When a Zn atom (in C2H5Zn; bonded to C, and to 2 Cl of the surface) of reacted ZnEt2 (split into C2H5ClZn (with Cl from the slab, on Cl) and C2H5 (on Ge)) on Si0.5Ge0.5(100)-(2×1):Cl with one Cl per dimer atom (surface concentration Γ = 0.82 nm⁻²) is calculated with r²SCAN+rVV10 (remark: one random arrangement of the alloy; other products may be lower), the r(Zn-C) is 1.93 angstrom, the minimum adsorbate–substrate bond length d(Zn–Cl) is 2.17 angstrom, the Zn-Cl bond length to surface (max) is 2.62 angstrom and the height z (z = 0 at the top heavy atom of the adsorbate-free surface) is 1.0 angstrom.